Calculated properties

Compound; Space group; Case; Functional; Hole mass (harmonic mean over directions) [m_e]; Energy relative to the unstrained cell [meV/atom]; Mean in-plane stress, positive in tension [GPa]
Al₂N₄ScY; Pmm2; -3% biaxial strain in the (001) plane, other dimensions held; PBE; 0.429; 32.12; -16.50